{"formula": "NiPd2Zn", "sg": "#123", "case": "neutral Zn antisite on the Pd site (Zn_Pd), 32-atom supercell, referenced to the pure elements", "xc": "r²SCAN", "formation energy [eV]": 0.23}
{"formula": "CuNiSn4", "sg": "#123", "case": "In substitutional on Sn (In_Sn), 1/16 substitution", "xc": "PBEsol", "density of states within about 0.4 eV of the Fermi level [states/eV per atom]": 0.398}
{"formula": "zirconium titanate(110) slab", "sg": "#109", "case": "9.4 Å thin film", "xc": "r²SCAN", "electron affinity [eV]": 4.33}
{"formula": "C5Nb2Ta3", "sg": "#71", "xc": "PBEsol", "density of states within about 0.2 eV of the Fermi level [states/eV per atom]": 0.327}
{"formula": "Bi3Ga2Mg3", "sg": "#69", "xc": "LDA", "remark": "doubtful", "density of states within about 0.4 eV of the Fermi level [states/eV per atom]": 0.384}
{"formula": "CdS4SeZn4(100) slab", "sg": "#119", "case": "5.8 Å thin film", "xc": "PET-MAD-S 1.6 (machine-learned potential)", "surface energy [J/m²]": 0.53}
{"formula": "BaGa2MgZn(100) slab", "sg": "#119", "case": "6.8 Å thin film", "xc": "LDA", "work function [eV]": 2.81}
{"formula": "Ca3N3Ni4Si4", "sg": "#139", "case": "Al substitutional on Si (Al_Si) (site 1 of 2), Al doping level: 25%", "xc": "r²SCAN", "density of states within about 0.4 eV of the Fermi level [states/eV per atom]": 0.258}
{"formula": "GeTe2Y3", "sg": "#12", "xc": "r²SCAN", "volume [Å³ per atom]": 28.3}
{"formula": "Ag2CdSiS4", "sg": "Pmn21", "case": "Co substituting for Cd, 1 in 4", "xc": "PBEsol", "net spin moment of the cell [μB]": 3, "largest spin moment on one atom [μB]": 2.091}
{"formula": "TaCuGe2", "sg": "P4/nmm", "case": "neutral Cu-on-Ta antisite, 32-atom cell, from the pure elements", "xc": "MACE-MPA-0 (machine-learned potential)", "formation energy [eV]": 2.05}
{"formula": "Ag12AuSn3", "sg": "#38", "case": "neutral Sn antisite on the Ag site (Sn_Ag) (site 1 of 7), 32-atom supercell, referenced to the pure elements", "xc": "HSE06", "remark": "doubtful: it includes the strain energy of another functional's geometry", "formation energy [eV]": 0.35}
{"formula": "AlCMo2", "sg": "#160", "case": "B substitutional on C (B_C), B doping level: 25%", "xc": "r²SCAN", "lattice constant a [Å]": 3.023, "lattice constant c [Å]": 20.17, "mean distance from the doped site to its 6 nearest neighbours [Å]": 2.144, "change in volume per atom [%]": 0.786}
{"formula": "Ge2Ni2Pd4Si", "sg": "#38", "case": "Ir substitutional on Pd (Ir_Pd) (site 1 of 3), 1/16 substitution", "xc": "HSE06", "substitution energy [eV]": 0.74}
{"formula": "IrMo4RuW2", "sg": "#47", "xc": "PBEsol", "density of states within about 0.4 eV of the Fermi level [states/eV per atom]": 1.040, "shear modulus (Hill average) [GPa]": 124.5, "Young's modulus (Hill average) [GPa]": 329.4, "Poisson's ratio (Hill average)": 0.323, "longitudinal speed of sound in a polycrystal [km/s]": 5.761, "transverse speed of sound in a polycrystal [km/s]": 2.946}
{"formula": "PPdSr", "sg": "#109", "xc": "PBEsol", "elastic constant C33 [GPa]": 165.2, "elastic constant C44 [GPa]": 39.31, "Poisson's ratio (Hill average)": 0.309, "longitudinal speed of sound in a polycrystal [km/s]": 4.787, "transverse speed of sound in a polycrystal [km/s]": 2.515, "elastic Debye temperature [K]": 303.4}
{"formula": "Al3As4Ga3P2", "sg": "#25", "case": "Sn substitutional on Ga (Sn_Ga) (next to 3 As and 1 P), 1/6 substitution", "xc": "HSE06", "remark": "doubtful: it includes the strain energy of another functional's geometry", "substitution energy [eV]": 1.95}
{"formula": "CrIr2", "case": "(001) film, ~8 Å thick ({0001} of the parent hexagonal lattice), outermost Ir replaced by Pd", "xc": "PBEsol", "work function [eV]": 5.01}
{"formula": "CsCl-type ScZn(110) slab", "case": "7.0 Å thin film", "xc": "PBEsol", "surface energy [J/m²]": 1.46}
{"formula": "Sc4SbTe3", "sg": "Cmmm", "case": "Bi substituting for Sb, 1 in 4", "xc": "HSE06", "density of states within about 0.4 eV of the Fermi level [states/eV per atom]": 0.542}
{"formula": "Ag2Au5Mg", "sg": "#12", "case": "Zn substitutional on Mg (Zn_Mg), 1/4 substitution", "xc": "PET-OMAD-S (machine-learned potential)", "substitution energy [eV]": 1.06}
{"formula": "Ni3Zn4", "sg": "#176", "case": "In substitutional on Zn (In_Zn) (next to 9 Ni and 3 Zn), 1/16 substitution", "xc": "r²SCAN", "lattice constant a [Å]": 6.882, "lattice constant c [Å]": 4.169, "mean distance from the doped site to its 12 nearest neighbours [Å]": 2.635, "change in volume per atom [%]": 2.271}
{"formula": "Co8CuSc3", "sg": "#8", "xc": "r²SCAN", "lattice constant a [Å]": 8.363, "lattice constant b [Å]": 4.835, "lattice constant c [Å]": 8.323}
{"formula": "AlCo3", "sg": "#187", "xc": "OFR2", "density of states within about 0.2 eV of the Fermi level [states/eV per atom]": 0.732, "mean Fermi velocity [10⁵ m/s]": 3.014, "spin polarisation near the Fermi level [%]": -43.42, "largest spin moment on one atom [μB]": 1.714}